Calculated properties

With r2SCAN, we obtain for hexagonal MnNi3Ge2 (manganese nickel germanide) (space group P63/mmc, hexagonal) a ΔEf of -0.3 eV atom⁻¹. With r2SCAN+U, we obtain for perovskite potassium vanadium trifluoride a ΔEf of -3.1 eV atom⁻¹.